Simulation summary

- amorphous InGaZnO$_{4}$ cooled from the melt at 3 K/ps, Ga atom (bonded to 4 O; 3.18 Å from the defect) at an O vacancy holding one H (charge -1; as H on metal; the missing O was bonded to 1 In, 1 Ga and 2 Zn; nearest metals Ga at 1.7 Å, Zn at 1.9 Å, In at 2.4 Å, Zn at 2.5 Å and Ga at 3.5 Å): HSE06 on r2SCAN geometries (remark: such values missed their lab check; a learned potential made the glass; it may ionize in a larger cell; metals trap two of the electrons, and in HSE06 such forms are almost never as stable as charge +1) NQCC C_Q for Ga-71 14.4 MHz